DFT results

[PET-OMat-S (machine-learned potential)] hexagonal NbFeIr6 (P-6m2) (remark: not the ground state): bulk elastic modulus = 280 GPa